Simulation summary

Calculations on Hf0.75Zr0.25O2 (Pca2₁) doped with Ti at 3.12% of the cation sublattice (cell and ions relaxed to zero stress, single Hf23Zr8TiO64 SQS cell) with LDA yield a mean static dielectric constant at fixed strain of 22.8, a low-frequency dielectric constant along [100], the long axis, at constant strain of 20.4, an ε22^S (static) of 25.4 and a static dielectric constant along the polar c axis at fixed strain of 22.7.

Calculations on the reaction AlCpCl* → AlCl* + (Cp)* on Al-terminated D023-ZrAl3(110) with harmonic transition-state theory on rev-vdW-DF2 (remark: this method missed its lab check on barriers) yield a log10(kf/s⁻¹) at 200 °C of 9.0, a log10(kf/s⁻¹) at 300 °C of 9.6, a log10(kf/s⁻¹) at 400 °C of 10.1 and a log10 of the reverse rate coefficient in s⁻¹ per surface site at 300 °C, for unit coverages of the reacting species of 11.4.